Simulation summary

1. triclinic C12H10Cl2HgN2O4 in P-1, at a pressure of 2 GPa: DD-PBE0 calculated lowest direct bandgap 4.408 eV
2. monoclinic C10H2I2O2S2 in P21/c, at a pressure of 4.5 GPa: HSE12 calculated band gap 1.10 eV
3. wurtzite-stannite Cu2HgGeS4 in Pmn21, at 4 GPa: DFT (LDA) calculated lowest direct bandgap 0.453 eV [measured: Cu2HgGeS4 (high-temperature orthorhombic, Pmn21) at ambient pressure: band gap 1.6 eV]
4. tetragonal AlGa4La2Li3 in P-4m2: PET-OMat-S (machine-learned potential) E_f -0.44 eV/atom